Computed values

r2SCAN predicts that an O atom (bonded to 2 In and 1 Ga; 2.83 Å from the defect) at interstitial H (charge +1; as a hydroxyl; nearest metals In at 2.7 Å, In at 2.7 Å, In at 2.8 Å, Ga at 3.1 Å and In at 3.5 Å) in amorphous InGaO_x (In/Ga = 3/1) (remark: not checked against measurements; a learned potential made the glass; without the cell's charged background, about 0.2 eV higher per unit of positive charge; with the core hole its sign may differ) has an initial-state O 1s binding-energy shift (relative to its element's mean in the defect-free film) of -0.07 eV and an initial-state O 1s binding-energy shift (relative to the same atom without the defect) of 0.09 eV.

r2SCAN gives an O atom (bonded to 2 In and 1 Ga; to 2 In and 2 Ga without the defect; 3.64 Å from the defect) at an O vacancy holding one H (charge -1; as H on metal; the missing O was bonded to 2 In and 2 Ga; nearest metals In at 1.9 Å, Ga at 2.1 Å, In at 2.2 Å, Ga at 2.3 Å and Ga at 3.4 Å) in amorphous InGaO_x (In/Ga = 2/1) (remark: not checked against measurements; a learned potential made the glass; it may ionize in a larger cell; metals trap two of the electrons, and in HSE06 such forms are almost never as stable as charge +1; includes a lasting rearrangement of the glass; without the cell's charged background, about 0.2 eV higher per unit of positive charge; with the core hole its sign may differ) an initial-state O 1s binding-energy shift (relative to its element's mean in the defect-free film) of 0.15 eV and an initial-state O 1s binding-energy shift (relative to the same atom without the defect) of -0.46 eV.

r2SCAN predicts that an O atom (bonded to 2 In and 2 Ga; to 1 In and 2 Ga without the defect; 3.99 Å from the defect) at an O vacancy (charge +2; the missing O was bonded to 2 In, 1 Ga and 1 Zn; nearest metals In at 2.0 Å, Zn at 2.0 Å, In at 2.4 Å, Ga at 2.6 Å and Ga at 3.6 Å) in a-InGaZnO (In:Ga:Zn = 2:3:1) (remark: not checked against measurements; a learned potential made the glass; without the cell's charged background, about 0.2 eV higher per unit of positive charge; with the core hole its sign may differ) has an initial-state O 1s binding-energy shift (relative to its element's mean in the defect-free film) of 0.04 eV and an initial-state O 1s binding-energy shift (relative to the same atom without the defect) of 0.26 eV.

r2SCAN gives an O atom (bonded to 3 In and 1 Zn; 3.87 Å from the defect) at an O vacancy (charge +2; the missing O was bonded to 4 In; nearest metals In at 1.8 Å, In at 2.4 Å, In at 2.9 Å, In at 3.0 Å and Zn at 3.2 Å) in amorphous In-Zn oxide (In:Zn = 5:1) (remark: not checked against measurements; a learned potential made the glass; without the cell's charged background, about 0.2 eV higher per unit of positive charge; with the core hole its sign may differ) an initial-state O 1s binding-energy shift (relative to its element's mean in the defect-free film) of 0.08 eV and an initial-state O 1s binding-energy shift (relative to the same atom without the defect) of 0.22 eV.

r2SCAN predicts that an O atom (bonded to 1 In and 2 Zn; 3.37 Å from the defect) at an O vacancy holding two H (charge 0; as two H on metals; the missing O was bonded to 1 In and 2 Zn; nearest metals Zn at 1.9 Å, In at 2.1 Å, Zn at 2.1 Å, Zn at 2.8 Å and Zn at 3.0 Å) in amorphous In-Ga-Zn oxide (In:Ga:Zn = 5:1:6) (remark: not checked against measurements; a learned potential made the glass; includes a lasting rearrangement of the glass; with the core hole its sign may differ) has an initial-state O 1s binding-energy shift (relative to its element's mean in the defect-free film) of -0.34 eV and an initial-state O 1s binding-energy shift (relative to the same atom without the defect) of -0.01 eV.

r2SCAN gives an O atom (bonded to 2 In and 1 Ga; 2.77 Å from the defect) at interstitial H (charge +1; as a hydroxyl; nearest metals In at 2.6 Å, Zn at 2.7 Å, In at 2.7 Å, Ga at 2.7 Å and In at 3.0 Å) in a-InGaZnO (In:Ga:Zn = 2:1:2) (remark: not checked against measurements; a learned potential made the glass; without the cell's charged background, about 0.2 eV higher per unit of positive charge; with the core hole its sign may differ) an initial-state O 1s binding-energy shift (relative to its element's mean in the defect-free film) of -0.16 eV and an initial-state O 1s binding-energy shift (relative to the same atom without the defect) of 0.09 eV.

r2SCAN gives an O atom (bonded to 4 Zn; 2.87 Å from the defect) at an O vacancy holding one H (charge +1; as H on metal; the missing O was bonded to 2 In and 2 Zn; nearest metals Zn at 2.0 Å, Zn at 2.0 Å, In at 2.2 Å, In at 2.9 Å and Zn at 3.2 Å) in amorphous In-Zn oxide (In:Zn = 1:5) (remark: not checked against measurements; a learned potential made the glass; without the cell's charged background, about 0.2 eV higher per unit of positive charge; with the core hole its sign may differ) an initial-state O 1s binding-energy shift (relative to its element's mean in the defect-free film) of 0.09 eV and an initial-state O 1s binding-energy shift (relative to the same atom without the defect) of 0.00 eV.

r2SCAN predicts that an O atom (bonded to 4 Zn; 3.11 Å from the defect) at interstitial H (charge -1; as a hydroxyl; nearest metals Zn at 2.5 Å, Zn at 2.6 Å, Zn at 2.7 Å, Zn at 2.7 Å and In at 2.9 Å) in amorphous InZnO_x (In/Zn = 1/3) (remark: not checked against measurements; a learned potential made the glass; it may ionize in a larger cell; metals trap two of the electrons, and in HSE06 such forms are almost never as stable as charge +1; includes a lasting rearrangement of the glass; without the cell's charged background, about 0.2 eV higher per unit of positive charge; with the core hole its sign may differ) has an initial-state O 1s binding-energy shift (relative to its element's mean in the defect-free film) of -0.04 eV and an initial-state O 1s binding-energy shift (relative to the same atom without the defect) of -0.28 eV.